At the LDA (VWN) level, cubic lithium oxide (Pn-3m) shows a calculated smallest direct gap of 3.182 eV.
According to GFN1-xTB (tight binding), trigonal Ge7C (P3m1) ([0001], [1-100] shear strain component = +3%) has a density of states within about 0.4 eV of the Fermi level of 0.170 states/eV per atom, an energy relative to the unstrained cell of 1.243 meV/atom and a shear stress of 0.641 GPa.
According to PBE, monoclinic LuGa2AlO6 (Cm) ((001)-plane biaxial strain: +3%, cell clamped out of plane) has an energy relative to the unstrained cell of 19.70 meV/atom and a mean in-plane stress, positive in tension of 8.481 GPa.
According to PET-OMat-S (machine-learned potential), rhombohedral W4Ta (R-3m) has a volume of 16.5 Å³ per atom.
At the PBEsol level, tetragonal MgZnTe2 (P-4m2) shows a volume of 30.6 Å³ per atom.
According to PBE, tetragonal Bi2Mn2O3Se2 (I4/mmm) (uniaxial strain ε = +1% along [100]) (remark: not the ground state) has a volume of 17.5 Å³ per atom.
At the PET-OMAD-S+D3(BJ) (machine-learned potential) level, tetragonal Cd5S2Se2Te (I-4m2) shows a volume of 26.9 Å³ per atom.
At the PBEsol level, hexagonal HfRuN2 (P-6m2) shows a density of 11.99 g/cm³, a mean distance to the nearest neighbour of 2.197 Å, a lattice constant a of 3.092 Å, a lattice constant c of 5.148 Å and a mean distance from the Ru site to its 6 nearest neighbours of 2.193 Å.
At the rev-vdW-DF2 level, WMoS4 (P-6m2) (remark: without LO-TO splitting) shows a highest zone-center phonon of 460 cm⁻¹.
At the rVV10 level, tetragonal PbCdS2 (P4/mmm) (at the lattice parameters of SnCdS2) shows a bulk modulus of 73 GPa.
According to PBEsol, orthorhombic Nb2SnS (Imm2) has a density of 7.774 g/cm³, a mean distance to the nearest neighbour of 2.559 Å, a lattice constant a of 3.356 Å, a lattice constant b of 3.544 Å, a lattice constant c of 12.09 Å and a mean distance from the Sn site to its 6 nearest neighbours of 2.774 Å.
According to PBEsol, monoclinic Nb3AsP2 (Cm) (biaxial ε_∥ = +1.5%, (001) plane) has a longest distance from As to its first shell of neighbours of 2.622 Å and a strain normal to the (001) plane of -1.255 %.
According to PBE, a two-dimensional crystal of Ta2V2Se3STe4 has a mean distance to the nearest neighbour of 2.570 Å, a height between the outermost atoms of 3.846 Å, a lattice constant a of 6.995 Å, a lattice constant b of 12.13 Å and a mean distance from the V site to its 6 nearest neighbours of 2.634 Å.
According to PBE, monoclinic K2Y2S3O (Pm) has a hole mass (harmonic mean over directions) of 0.670 m_e.
At the PBEsol level, monoclinic ScCu2InO4 (C2/m) (biaxial ε_∥ = +1.2%, (100) plane) shows a lattice constant a of 11.51 Å, a lattice constant b of 3.296 Å, a lattice constant c of 5.738 Å, a density of 5.433 g/cm³, a mean distance to the nearest neighbour of 1.903 Å and a shortest distance from O to its first shell of neighbours of 1.815 Å.
According to SevenNet-0 (machine-learned potential), tetragonal Ba3ZrTi2O9 (P4/mmm) has a volume of 13.9 Å³ per atom.
According to PBE, tetragonal Pb2HfTiO6 (P4/mmm) has a hole mass (harmonic mean over directions) of 0.464 m_e.
At the r2SCAN level, SrLaGaO4 (I4mm) shows a volume of 13.3 Å³ per atom.
At the PET-OMat-S (machine-learned potential) level, Ru2NiCo (R-3m) shows a formation energy of 0.18 eV per atom.
At the SevenNet-0+D3(BJ) (machine-learned potential) level, rhombohedral CdInAlO4 (R3m) shows a lowest optical phonon at the zone centre (negative if imaginary) of 65.00 cm⁻¹.
According to PBEsol, monoclinic Cs2LiGaH4F2 (C2/m) has a static dielectric constant of 9.1.
According to vdW-DF2, monoclinic SiGe5N8 (Pm) ((001)-plane biaxial strain: +1.5%, cell clamped out of plane) has an electron effective mass of 0.28 electron masses.
At the PBE level, ZnSiAsSb (R3m) (+1% biaxial strain in the (0001) plane) shows a density of states within about 0.2 eV of the Fermi level of 0.328 states/eV per atom, a mean Fermi velocity of 4.250 10⁵ m/s, an energy relative to the unstrained cell of 1.486 meV/atom and a mean in-plane stress, positive in tension of 1.049 GPa.
According to PBEsol, VTaO2Se2 (Cmmm) (remark: doubtful: the average over energy may be far from the value at the Fermi level itself, and can even change the other way) has a density of states within about 0.4 eV of the Fermi level of 0.525 states/eV per atom.